{"formula": "CsGaHO10P3", "sg": "C2", "xc": "DFT-r2SCAN", "energy of formation [eV per atom]": -2.27}
{"formula": "sodium cuprate(III)", "sg": "C2/m", "xc": "DFT-r2SCAN", "energy of formation [eV per atom]": -1.16}
{"formula": "low-temperature argyrodite AsILi6S5", "xc": "DFT-r2SCAN", "energy of formation [eV per atom]": -1.15}
{"formula": "SrCo2(AsO4)2", "sg": "P-1", "xc": "r2SCAN+U", "energy of formation [eV per atom]": -1.84}